KInW₂O₈ (potassium indium tungstate) (P-3m1, #164), on the lattice of RbInW2O8 / r2SCAN meta-GGA (remark: without LO-TO splitting) / ω_max(Γ) 1010 1/cm
Ti2SnS6 (P-3m1) / rVV10 (remark: doubtful: the gap is so narrow that the bands may be inverted) / hole effective mass (harmonic mean over directions) 0.681 m_0
Cd₂Sn₂SSe₃ (P3m1, #156) / HSE06 hybrid DFT / calculated E_g (direct) 1.498 eV
Zn₂SnSiN₄ (I-4, #82) / r2SCAN meta-GGA (remark: without LO-TO splitting) / ω_max(Γ) 798 1/cm
Pb₄PBiO (I4mm, #107), on the lattice of Ba4PBiO / r2SCAN meta-GGA / mean distance to the closest neighbouring atom 2.599 Å / avg. 1NN shell distance (Pb site) 2.563 Å
Y₁₀PN (P2/m, #10), +3% biaxial strain in the (001) plane / AM05 / electronic density of states near the Fermi level (within about 0.4 eV) 1.392 states/eV per atom
LaRu2Zn3 (P6/mmm) / DFT (PBEsol) / c33 254.2 GPa / c44 62.36 GPa / free-carrier plasma energy averaged over all directions 4.135 eV / ab-plane unscreened plasma frequency 2.904 eV / Drude plasma frequency for light polarized along c 5.867 eV / ρ × λ (directional average) 13.91 10⁻¹⁶ Ω m²
Mg₃NiSc₄ (Im-3m, #229) / BEEF-vdW / electronic density of states near the Fermi level (within about 0.4 eV) 0.959 states/eV per atom / Hill-averaged shear modulus G_H 32.17 GPa / isotropic Young's modulus in the Voigt–Reuss–Hill (VRH) scheme 81.24 GPa / highest Γ-point phonon frequency of the simulation cell 292.6 1/cm / ν_H 0.263 / longitudinal wave velocity of the polycrystalline aggregate 5.708 km/s